* BaSrHf2O6 (Fm-3m): DFT (LDA) energy relative to the P4/mmm order with 33% unlike pairs 3.246 meV/atom